Computed values

At the rev-vdW-DF2 level, the reaction Ir(C2H4)2(Cp)* → Ir(C2H4)2* + (Cp)* on Ir(111) precovered with 7.4 O per nm² (surface cell area 1.61 nm²) (remark: this method missed its lab check on clean surfaces' barriers; the barrier may be far too high, as the path may not begin at the reactant's lowest pose; any barrier to entering the layer is left out; DFT didn't follow the whole path) shows an Ea,app (from the gas-phase reactant) of 0.19 eV.
According to optB88-vdW//rev-vdW-DF2, the reaction CH3OH* → CH3O* + H* on Ru(0001) precovered with 2.9 PF3 per nm² (1.02 nm² cell) (remark: the same calculation in rev-vdW-DF2 missed its lab check on clean surfaces' barriers; any barrier to entering the layer is left out) has an Ea,app (from the gas-phase reactant) of -0.02 eV.